Simulation summary

Compound  Symmetry  System  Functional  Remark  Result
tetragonal ErCo2B2  I4/mmm  -  r²SCAN  -  plasma energy 4.6 eV; root mean square Fermi speed 0.55 ×10⁶ m/s; coupling weighted logarithmic mean phonon energy 30 meV; coupling weighted root mean square phonon energy 42 meV; lambda times mean square phonon energy 440 meV²; phonon energy below which half of lambda lies 32 meV
takedaite (Ca3(BO3)2)  -  -  r²SCAN  -  mean phonon frequency (Ca) 225 cm-1; mean phonon frequency (B) 896 cm-1; mean phonon frequency (O) 470 cm-1
monoclinic SrW2O6  C2/m  calculated at 600 K  r2SCAN+U  -  lattice thermal conductivity 2.5 W/(m K); isotopically pure lattice thermal conductivity 2.5 W/(m K); lattice thermal conductivity in 100 nm grains 2.1 W/(m K); lattice thermal diffusivity 0.93 mm²/s; isochoric heat capacity 2.66 MJ/(m³ K); heat capacity weighted anharmonic linewidth percent of frequency 4.7
PbFCl-type CaHBr  -  electrons as charge carriers  HSE06 + SOC  -  Seebeck coefficient at 900 K (doping 1e+18 per cm³) -682 μV/K; Seebeck coefficient at 900 K (doping 1e+19 per cm³) -484 μV/K; Seebeck coefficient at 900 K (doping 1e+20 per cm³) -289 μV/K; Seebeck coefficient at 900 K (doping 1e+21 per cm³) -121 μV/K
AgGa(SeO4)2  C2/m  electrons  HSE06 + SOC  -  Seebeck coefficient at 900 K (doping 1e+18 per cm³) -527 μV/K; Seebeck coefficient at 900 K (doping 1e+19 per cm³) -330 μV/K; Seebeck coefficient at 900 K (doping 1e+20 per cm³) -150 μV/K
tetragonal Sr3EuCl8  I4/mmm  calculated at 300 K  r2SCAN+rVV10  -  frequency below which heat is carried (50%) 49 cm-1; frequency below which heat is carried (90%) 159 cm-1
CaPtF6  R-3  holes  HSE06 + SOC  The holes are so heavy that they may hop rather than move in bands, which the calculation assumes  Seebeck coefficient at 900 K (doping 1e+18 per cm³) 852 μV/K; Seebeck coefficient at 900 K (doping 1e+19 per cm³) 653 μV/K; Seebeck coefficient at 900 K (doping 1e+20 per cm³) 455 μV/K; Seebeck coefficient at 900 K (doping 1e+21 per cm³) 252 μV/K
double perovskite La2ZnMnO6  -  calculated at 600 K  r2SCAN+U  -  frequency below which heat is carried (50%) 57 cm-1; frequency below which heat is carried (90%) 260 cm-1